DFT results

reaction Ti(N(CH3)2)* + H* → Ti* + HN(CH3)2* on Si/Ti-terminated C54-TiSi2(131) (axes a < b < c) by harmonic transition-state theory on RPBE//rev-vdW-DF2 -> log10 of the forward rate constant in s⁻¹ (200 °C, per site at unit coverages) -0.5, log10 of the forward rate constant in s⁻¹ (300 °C, per site at unit coverages) 1.9, log10 of the forward rate constant in s⁻¹ (400 °C, per site at unit coverages) 3.5, log10 of the backward rate constant in s⁻¹ (300 °C, per site at unit coverages) 4.9